Task: estimate the DFT (r2SCAN) result for Ca2Pb (Pnma, orthorhombic).
Answer: gap slope with pressure -128 meV/GPa, computed gap slope with log volume 3.74 eV, computed least direct gap slope with log volume 3.74 eV and hydrostatic bulk modulus 29.3 GPa

Task: estimate the DFT (r2SCAN) result for Ca8RhSn2 (C2/m, monoclinic).
Answer: field gradient Vzz (Rh) 2.42 ×10²¹ V/m², field gradient's asymmetry (Rh) 0.32, field gradient Vzz (Sn) 5.42 ×10²¹ V/m² and field gradient's asymmetry (Sn) 0.97

Q: What does DFT (r2SCAN) give for SrAg4In (F-43m, cubic)?
A: The states at the Fermi level is 0.42 per eV per atom.

Q: What does r2SCAN+rVV10 give for C14H15NO3S (P21, monoclinic)?
A: The elastic constant (C11) is 13.3 GPa, the elastic constant (C12) is 8.0 GPa, the elastic constant (C13) is 8.6 GPa, the elastic constant (C22) is 21.2 GPa, the elastic constant (C23) is 9.6 GPa and the elastic constant (C33) is 20.4 GPa.